Compound & Space group & Case & lab value & Theory & Result \\
\hline
D023 Al$_{3}$Ti & - & (101) slab, top layer Al, then Al, Al and Ti and, on the other side, top layer Al, then Al and Ti & - & r2SCAN meta-GGA & avg. surface energy γ$_{s}$ 1.95 J m⁻²; azimuthally averaged mean surface stress (tensile > 0) 2.0 N/m \\
TiRh4Zn2Al & P4/mmm & (100) surface, ending in Rh2ZnAl over TiRh2Zn and, on the other side, ending in TiRh2Zn over Rh2ZnAl & - & r2SCAN meta-GGA & avg. surface energy γ$_{s}$ 2.19 J m⁻²; azimuthally averaged mean surface stress (tensile > 0) 2.6 N/m \\
Ca4InGe4 & C2/c & (001) surface, ending in In over Ca and, on the other side, ending in Ca over Ca and Ge & - & r2SCAN meta-GGA & avg. surface energy γ$_{s}$ 0.88 J m⁻²; azimuthally averaged mean surface stress (tensile > 0) 0.5 N/m \\
α-B$_{2}$O$_{3}$ & P3$_{1}$21 & (10$\bar{1}$0) slab, top layer BO (out of BO$_{2}$), then BO, O, O, BO, B, BO$_{2}$ and O and, on the other side, top layer B, then O (out of BO$_{2}$) and O & B2O3 (phase not stated): mean surface energy 0.096 J/m² (solid) & r2SCAN meta-GGA & avg. surface energy γ$_{s}$ 0.55 J m⁻²; E$_{SS}$ − E$_{V}$ (filled surface states) 0.27 eV; azimuthally averaged mean surface stress (tensile > 0) -2.1 N/m \\
V$_{3}$NbO$_{10}$ & P$\bar{4}$m2 & (102) slab, top layer O, then O (out of VO$_{3}$), half a layer of O, NbO$_{2}$ (out of NbO$_{3}$), V (out of VO) and O and, on the other side, top layer O (out of VO), then O (out of NbO$_{3}$), half a layer of O, VO$_{2}$ (out of VO$_{3}$), V and VO & - & r2SCAN+rVV10 & avg. surface energy γ$_{s}$ 0.33 J m⁻²; azimuthally averaged mean surface stress (tensile > 0) 0.8 N/m \\
Pd$_{2}$SrSi$_{2}$ & I4/mmm & (001) slab, top layer Sr, then Si and, on the other side, top layer Si, then 2 Pd & - & r2SCAN meta-GGA & avg. surface energy γ$_{s}$ 1.15 J m⁻²; azimuthally averaged mean surface stress (tensile > 0) 0.4 N/m \\
GaCr$_{2}$V & Ama2 & (010) slab, top layer 2 Ga, then VCr and, on the other side, top layer VCr, then 2 Cr & - & r2SCAN meta-GGA & avg. surface energy γ$_{s}$ 2.21 J m⁻²; azimuthally averaged mean surface stress (tensile > 0) 1.1 N/m \\
CuCo$_{2}$Y$_{2}$ & Immm & (101) slab, top layer Cu, then Y and, on the other side, top layer Y, then 2 Co & - & r2SCAN meta-GGA & avg. surface energy γ$_{s}$ 1.54 J m⁻²; azimuthally averaged mean surface stress (tensile > 0) 2.2 N/m \\
LaRh3Si2 & P6/mmm & (0001) surface, ending in 3 Rh over LaSi2 and, on the other side, ending in LaSi2 over 3 Rh & - & r2SCAN meta-GGA & avg. surface energy γ$_{s}$ 2.04 J m⁻²; azimuthally averaged mean surface stress (tensile > 0) 1.3 N/m \\
AlTi$_{3}$C & Cmcm & (021) slab, top layer half a layer of Ti, then Al and, on the other side, top layer half a layer of Ti, then C & - & r2SCAN meta-GGA & avg. surface energy γ$_{s}$ 2.34 J m⁻²; azimuthally averaged mean surface stress (tensile > 0) 1.7 N/m \\
AlIr$_{4}$Sr$_{2}$Si$_{3}$ & P$\bar{4}$m2 & (100) slab, top layer SrIr$_{2}$Si$_{2}$, then SrIr$_{2}$AlSi and, on the other side, top layer SrIr$_{2}$AlSi, then SrIr$_{2}$Si$_{2}$ & - & r2SCAN meta-GGA & avg. surface energy γ$_{s}$ 1.45 J m⁻²; azimuthally averaged mean surface stress (tensile > 0) 2.1 N/m \\
SnLa$_{3}$O$_{3}$ & C2/m & (001) slab, top layer La, then O and, on the other side, top layer O, then La & - & r2SCAN meta-GGA & avg. surface energy γ$_{s}$ 0.96 J m⁻²; azimuthally averaged mean surface stress (tensile > 0) -1.0 N/m \\
Al$_{18}$Ta$_{2}$Mg$_{3}$ & Fd$\bar{3}$m & (111) slab, top layer 3 Al, then 3 Al and Mg and, on the other side, top layer 6 Al, then 3 Al & - & r2SCAN meta-GGA & avg. surface energy γ$_{s}$ 1.19 J m⁻²; azimuthally averaged mean surface stress (tensile > 0) 0.7 N/m \\
Sn$_{2}$TiO$_{6}$ & P4$_{2}$/mnm & (101) slab, top layer O, then Ti and, on the other side, top layer O, then SnO & - & r2SCAN meta-GGA & avg. surface energy γ$_{s}$ 1.53 J m⁻²; azimuthally averaged mean surface stress (tensile > 0) -0.9 N/m \\
CdZnTe2 & Cm & (31-3) surface, ending in CdZnTe2 over CdZnTe2 & - & r2SCAN+rVV10 & avg. surface energy γ$_{s}$ 0.35 J m⁻²; azimuthally averaged mean surface stress (tensile > 0) 0.2 N/m \\
Sn$_{2}$HfBa$_{3}$O$_{9}$ & P$\bar{3}$m1 & (01$\bar{1}$1) slab, top layer Ba$_{3}$O$_{3}$, then HfSn$_{2}$O$_{6}$ and, on the other side, top layer HfSn$_{2}$O$_{6}$, then Ba$_{3}$O$_{3}$ & - & r2SCAN meta-GGA & avg. surface energy γ$_{s}$ 1.23 J m⁻²; E$_{SS}$ − E$_{V}$ (filled surface states) 0.51 eV; surface LUMO depth below the bulk conduction band minimum 1.16 eV; azimuthally averaged mean surface stress (tensile > 0) 2.3 N/m \\
GaIn$_{2}$Sc$_{3}$ & P4/mmm & (001) slab, top layer In, then Sc and In and, on the other side, top layer Sc, then Ga & - & r2SCAN meta-GGA & avg. surface energy γ$_{s}$ 1.53 J m⁻²; azimuthally averaged mean surface stress (tensile > 0) 0.2 N/m \\
AlAgTeS & I2$_{1}$2$_{1}$2$_{1}$ & (110) slab, top layer AgAlTe$_{2}$, then S and, on the other side, top layer S, then AgAl & - & r2SCAN+rVV10 & avg. surface energy γ$_{s}$ 0.51 J m⁻²; azimuthally averaged mean surface stress (tensile > 0) 0.5 N/m \\
zinc-blende CoN & - & (331) slab, top layer Co, then N and, on the other side, top layer N, then Co & - & r2SCAN meta-GGA & avg. surface energy γ$_{s}$ 1.52 J m⁻²; azimuthally averaged mean surface stress (tensile > 0) 1.6 N/m \\
Zr$_{4}$SbAsP$_{2}$ & P$\bar{6}$m2 & (10$\bar{1}$1) slab, top layer Zr, then P and, on the other side, top layer As, then Zr and P & - & r2SCAN meta-GGA & avg. surface energy γ$_{s}$ 1.46 J m⁻²; azimuthally averaged mean surface stress (tensile > 0) 0.8 N/m \\
ScRh3Si7 & R-3c & (11-23) surface, ending in Si over Sc and, on the other side, ending in Si over 2 Si & - & r2SCAN meta-GGA & avg. surface energy γ$_{s}$ 1.49 J m⁻²; azimuthally averaged mean surface stress (tensile > 0) 1.9 N/m \\
Zr2InC MAX phase & P63/mmc & (10-11) surface, ending in In over Zr and C and, on the other side, ending in Zr over C & - & r2SCAN meta-GGA & avg. surface energy γ$_{s}$ 1.89 J m⁻²; azimuthally averaged mean surface stress (tensile > 0) 1.7 N/m \\
Cd$_{3}$HgTe$_{4}$ & P$\bar{4}$3m & (210) slab, top layer Hg (out of HgCd), then half a layer of Te, half a layer of Cd and 2 Te and, on the other side, top layer half a layer of Cd, then half a layer of Te, Cd (out of HgCd) and 2 Te & - & r2SCAN+rVV10 & avg. surface energy γ$_{s}$ 0.36 J m⁻²; azimuthally averaged mean surface stress (tensile > 0) 0.2 N/m \\
Sc$_{2}$SrS$_{4}$ & Pnma & (101) slab, top layer S, then ScS and, on the other side, top layer S, then ScS, S and S & - & r2SCAN meta-GGA & avg. surface energy γ$_{s}$ 0.78 J m⁻²; E$_{SS}$ − E$_{V}$ (filled surface states) 0.17 eV; azimuthally averaged mean surface stress (tensile > 0) 0.5 N/m \\
ZnRu$_{3}$V$_{2}$ & P4/mmm & (001) slab, top layer Ru, then V and, on the other side, top layer Zn, then Ru & - & r2SCAN meta-GGA & avg. surface energy γ$_{s}$ 2.07 J m⁻²; azimuthally averaged mean surface stress (tensile > 0) 1.9 N/m \\
La3FeSiS7 & P63 & (10-11) surface, ending in half a plane of S over LaS & - & r2SCAN meta-GGA & avg. surface energy γ$_{s}$ 0.68 J m⁻²; azimuthally averaged mean surface stress (tensile > 0) 0.2 N/m \\
zinc-blende InSb & - & (311) slab, top layer In, then Sb and, on the other side, top layer Sb, then In & - & r2SCAN+rVV10 & avg. surface energy γ$_{s}$ 0.64 J m⁻²; azimuthally averaged mean surface stress (tensile > 0) 0.4 N/m \\
NbMn2 & P63/mmc & (0001) surface, ending in Nb over Mn and, on the other side, ending in 3 Mn over Nb & - & r2SCAN meta-GGA & avg. surface energy γ$_{s}$ 2.60 J m⁻²; azimuthally averaged mean surface stress (tensile > 0) 1.0 N/m \\
HgMg$_{3}$Se$_{4}$ & P$\bar{4}$3m & (110) slab, top layer MgHgSe$_{2}$, then Mg$_{2}$Se$_{2}$ and, on the other side, top layer Mg$_{2}$Se$_{2}$, then MgHgSe$_{2}$ & - & r2SCAN+rVV10 & avg. surface energy γ$_{s}$ 0.55 J m⁻²; E$_{SS}$ − E$_{V}$ (filled surface states) 0.15 eV; azimuthally averaged mean surface stress (tensile > 0) 0.2 N/m \\
Ag3CrF7 & Cm & (110) surface, ending in F over Ag and, on the other side, ending in AgF over F, Ag and F & - & r2SCAN meta-GGA & avg. surface energy γ$_{s}$ 0.36 J m⁻²; azimuthally averaged mean surface stress (tensile > 0) 0.0 N/m \\
Mo$_{3}$W & Immm & (001) slab, top layer 2 Mo, then WMo and, on the other side, top layer WMo, then 2 Mo & - & r2SCAN meta-GGA & avg. surface energy γ$_{s}$ 3.14 J m⁻²; azimuthally averaged mean surface stress (tensile > 0) 3.3 N/m \\
NbSr$_{6}$O$_{8}$ & Fm$\bar{3}$m & (100) slab, top layer O, then Sr$_{4}$O$_{2}$ and, on the other side, top layer Sr$_{2}$NbO$_{4}$, then O & - & r2SCAN meta-GGA & avg. surface energy γ$_{s}$ 0.53 J m⁻²; azimuthally averaged mean surface stress (tensile > 0) 1.1 N/m \\